Computed values

[transition-state theory on optB88-vdW//r²SCAN+rVV10] hydroxylated α-cristobalite SiO2(101) (4.9 single silanols/nm²), reaction O-H* + Ru(EtCp)2 → O-Ru(EtCp)* + EtCpH (Ru(EtCp)2 = bis(ethylcyclopentadienyl)ruthenium) at a full inhibitor layer of (dimethylamino)trimethylsilane (bound by SiMe3(NMe2) + H* → SiC3H9* + C2H7N; 2.5 per nm²), less one molecule per cell,, at a gas pressure of 10 Pa, in a 1.63 nm² simulation cell (remark: not checked against measurements; the separated products may be too high; with estimated vibrations): log10 of the rate coefficient for desorption of the gaseous product in s⁻¹ at 250 °C = 8.2